HISS run on Zr4N3 (C2/m) finished: cell volume per atom = 13.6 Å³ per atom
PBEsol run on TiZr4ScGe4 (P4/m) finished: cell volume per atom = 18.5 Å³ per atom